Calculated properties

Task: estimate the r²SCAN result for the MoV$_{3}$(001) surface (space group Cmcm, #63) (4.3 Å film).
Answer: surface energy 2.80 J/m2

Q: What does HSE06 give for the SnPt$_{8}$(001) surface (space group I4/mmm, #139) (7.9 Å film) (remark: doubtful: it includes the strain energy of another functional's geometry)?
A: The surface energy is 1.79 J/m2.

Task: estimate the r²SCAN result for the (100) surface of TiIrAu (space group C2/m) (4.4 Å film).
Answer: surface energy 1.72 J/m2

Q: What does LDA give for the MoNb$_{2}$Ti(110) surface (space group Fm-3m, #225) (4.5 Å film) (remark: doubtful: it includes the strain energy of another functional's geometry)?
A: The surface energy is 2.41 J/m2.

Task: estimate the PET-OMat-S (machine-learned potential) result for the In$_{2}$Ag$_{2}$MgSr(10-10) surface (space group P-3m1, #164) (12.3 Å film).
Answer: surface energy 0.76 J/m2

Task: estimate the LDA result for the Al$_{6}$CuRu$_{3}$(010) surface (space group Amm2, #38) (8.7 Å film) (remark: doubtful: it includes the strain energy of another functional's geometry).
Answer: surface energy 1.84 J/m2

Task: estimate the EAM (force field) result for the (010) surface of FeCoPt2 (space group Cm) (6.7 Å film).
Answer: surface energy 2.77 J/m2

Task: estimate the HSE03 result for the Zn$_{4}$PtLa$_{5}$(110) surface (space group P4/mmm, #123) (5.2 Å film) (remark: doubtful: it includes the strain energy of another functional's geometry).
Answer: surface energy 0.84 J/m2

Task: estimate the HSE06 result for the ordered Ba$_{0.5}$Ca$_{0.5}$(100) surface (space group P4/nmm, #129) (11.7 Å film) (remark: doubtful: it includes the strain energy of another functional's geometry).
Answer: surface energy 0.39 J/m2

Task: estimate the LDA result for the CuCo$_{4}$(0001) surface (space group R-3m, #166) (10.1 Å film) (remark: doubtful: it includes the strain energy of another functional's geometry).
Answer: surface energy 2.83 J/m2

Task: estimate the r²SCAN result for the SrGe$_{2}$(11-20) surface (space group R-3m, #166) (8.2 Å film).
Answer: surface energy 0.73 J/m2

Q: What does PBEsol give for the (001) surface of YS2 (space group P21/c) (15.4 Å film)?
A: The surface energy is 0.90 J/m2.

Q: What does LDA give for the (10-10) surface of Ni2Zn2Ge (space group P-3m1) (10.2 Å film) (remark: doubtful: it includes the strain energy of another functional's geometry)?
A: The surface energy is 1.97 J/m2.

Task: estimate the r²SCAN result for the TaYSr$_{2}$O$_{6}$(010) surface (space group P2$_{1}$/c, #14) (5.9 Å film).
Answer: surface energy 1.19 J/m2

Task: estimate the SOGGA result for the B2 RuV(110) surface (4.2 Å film) (remark: doubtful: it includes the strain energy of another functional's geometry).
Answer: surface energy 2.73 J/m2

Task: estimate the LDA result for the CoMoVTi(110) surface (space group F-43m, #216) (6.3 Å film) (remark: doubtful: it includes the strain energy of another functional's geometry).
Answer: surface energy 3.02 J/m2

Q: What does optB86b-vdW give for the Sn$_{3}$Se$_{4}$(110) surface (space group C2/m, #12) (7.6 Å film) (remark: doubtful: it includes the strain energy of another functional's geometry)?
A: The surface energy is 0.44 J/m2.

Task: estimate the rev-vdW-DF2 result for the ZnNi$_{2}$Ca$_{2}$(100) surface (space group Immm, #71) (8.2 Å film) (remark: doubtful: it includes the strain energy of another functional's geometry).
Answer: surface energy 1.07 J/m2

Q: What does PBEsol give for the Sr$_{2}$RaS$_{3}$(10-10) surface (space group P-3m1, #164) (11.3 Å film)?
A: The surface energy is 1.08 J/m2.

Task: estimate the HSE06 result for the Bi$_{2}$RbBr$_{7}$(010) surface (space group P-1, #2) (9.1 Å film) (remark: doubtful: it includes the strain energy of another functional's geometry).
Answer: surface energy 0.02 J/m2

Q: What does HSE06 give for the SrKSb(10-10) surface (space group P6$_{3}$/mmc, #194) (10.0 Å film) (remark: doubtful: it includes the strain energy of another functional's geometry)?
A: The surface energy is 0.88 J/m2.

Q: What does HSE06 give for the (001) surface of TiMo (space group Pmmn) (8.9 Å film) (remark: doubtful: it includes the strain energy of another functional's geometry)?
A: The surface energy is 2.42 J/m2.

Task: estimate the HSE06 result for the ordered Rb$_{0.5}$K$_{2.5}$P(11-20) surface (space group P3m1, #156) (8.5 Å film).
Answer: surface energy 0.25 J/m2

Q: What does PET-OMat-S (machine-learned potential) give for the CoIrTa(10-10) surface (space group P6$_{3}$/mmc, #194) (7.3 Å film)?
A: The surface energy is 2.39 J/m2.

Task: estimate the MS0 result for the RbFrO$_{4}$(010) surface (space group C2/m, #12) (4.3 Å film) (remark: doubtful: it includes the strain energy of another functional's geometry).
Answer: surface energy 0.24 J/m2

Q: What does HSEsol give for the (111) surface of Cs2ThCl6 (space group Fm-3m) (12.3 Å film) (remark: doubtful: it includes the strain energy of another functional's geometry)?
A: The surface energy is 0.04 J/m2.

Q: What does PBEsol give for the NiCo$_{2}$Fe$_{2}$(100) surface (space group I4mm, #107) (7.4 Å film)?
A: The surface energy is 2.81 J/m2.

Q: What does r²SCAN give for the ordered Cd$_{0.5}$Hg$_{0.5}$Te(110) surface (space group I-42d, #122) (6.9 Å film)?
A: The surface energy is 0.23 J/m2.

Task: estimate the PBEsol result for the (11-20) surface of AcTlSe2 (space group R-3m) (6.8 Å film).
Answer: surface energy 0.69 J/m2

Task: estimate the LDA result for the AlInSc(11-20) surface (space group P-6m2, #187) (13.9 Å film) (remark: doubtful: it includes the strain energy of another functional's geometry).
Answer: surface energy 1.14 J/m2

Q: What does r²SCAN give for the Ag$_{8}$Au(100) surface (space group I4/mmm, #139) (8.6 Å film)?
A: The surface energy is 1.08 J/m2.

Q: What does LDA give for the AlCoRuTi(110) surface (space group F-43m, #216) (6.3 Å film) (remark: doubtful: it includes the strain energy of another functional's geometry)?
A: The surface energy is 2.80 J/m2.